Computed values

According to DFT (LDA), Al2LaPd4 (I4/mmm, No. 139) (remark: doubtful: it includes the strain energy of another functional's geometry) has a ΔE_f of -0.83 eV atom⁻¹.